Computed values

Formula & Space group & Functional & Elastic modulus c$_{11}$ [GPa] & Elastic modulus c$_{12}$ [GPa] & Elastic modulus c$_{13}$ [GPa] & Elastic modulus c$_{33}$ [GPa] & Elastic modulus c$_{44}$ [GPa] \\
\hline
SnSeS & P6$_3$mc & r²SCAN+rVV10 & 123 & 33.6 & 12.2 & 28.2 & 10.3 \\